Computed values

bare Co(0001) surface, surface Co atom (bonded to 9 Co, and to Cl and Ti of the adsorbate; 0.2 Å above the adsorbate-free surface's top heavy atom) beside the adsorbed product of the step TiCl4 → TiCl3* + Cl*, coverage 1.19 per nm²
functional: RPBE ΔSCF on r2SCAN+rVV10 geometries
remark: its lab check passed, but had no case like this; its calibration, in a metal, may not carry over; the product may have lower forms; about the mean of a spin-split line
binding energy of the Co 2p3/2 photoemission line (zero at the Fermi level, calibrated using one measured line): 778.11 eV